Computed values

Zr2Ti3RuN6 (space group C2/m), (010) surface, 4.6 Å film | r2SCAN+D3(BJ) | surface energy: 3.13 J/m²
(010)-oriented Al3B2P4As surface (space group Cm, No. 8), film thickness 5.3 Å | HSE06 | surface energy: 1.02 J/m²
Sr2GaSbP (space group P21/m), (100) surface, 20.9 Å film | r2SCAN+SOC (remark: doubtful: it includes the strain energy of another functional's geometry) | surface energy: 0.34 J/m²
(100)-oriented Hf6C3N2O surface (space group C2/m, No. 12), film thickness 6.8 Å | LDA (remark: doubtful: it includes the strain energy of another functional's geometry) | surface energy: 2.31 J/m²
MgCdTe2 (space group Pmn21), (110) surface, 11.9 Å film | vdW-DF3-opt1 (remark: doubtful: it includes the strain energy of another functional's geometry) | surface energy: 0.36 J/m²
cobalt copper selenide Co4CuSe8 (space group F-43m, No. 216), (001) facet, film thickness 9.8 Å | r2SCAN | surface energy: 0.45 J/m²
VPdAu (space group I4mm), (110) surface, 13.6 Å film | HSE06 (remark: doubtful: it includes the strain energy of another functional's geometry) | surface energy: -0.21 J/m²
(100)-oriented TaSiP surface (space group P4/nmm, No. 129), film thickness 6.8 Å | HISS (remark: doubtful: it includes the strain energy of another functional's geometry) | surface energy: 2.36 J/m²
Ti-Ru-Al compound TiRu3Al2 (space group P4/mmm, No. 123), (110) facet, film thickness 8.5 Å | r2SCAN+D3(BJ) (remark: doubtful: it includes the strain energy of another functional's geometry) | surface energy: 2.97 J/m²
barium lead fluoride BaPbF6 (space group R-3, No. 148), (11-20) facet, film thickness 11.1 Å | r2SCAN | surface energy: 0.26 J/m²
titanium carbide Ti2C (space group Pnma, No. 62), (100) facet, film thickness 19.8 Å | BEEF-vdW (remark: doubtful: it includes the strain energy of another functional's geometry) | surface energy: 2.58 J/m²
Ca-La-In-Ga compound CaLaInGa (space group F-43m, No. 216), (110) facet, film thickness 8.0 Å | r2SCAN | surface energy: 0.76 J/m²
Y-Fe-Al-Sn compound Y3FeAl3Sn2 (space group P-62m, No. 189), (10-10) facet, film thickness 12.4 Å | HSE06 (remark: doubtful: it includes the strain energy of another functional's geometry) | surface energy: 1.16 J/m²
CsIBr2 (space group R-3m), (10-10) surface, 3.7 Å film | HSE06 (remark: doubtful: a label or description may not fit the structure that was computed) | surface energy: 0.05 J/m²
Pt-Cu-In compound Pt2CuIn4 (space group R-3m, No. 166), (10-11) facet, film thickness 3.7 Å | HSEsol (remark: doubtful: it includes the strain energy of another functional's geometry) | surface energy: 0.87 J/m²
Ti2IrGe2 (space group P4/mnc), (100) surface, 12.8 Å film | r2SCAN+SOC (remark: doubtful: it includes the strain energy of another functional's geometry) | surface energy: 1.55 J/m²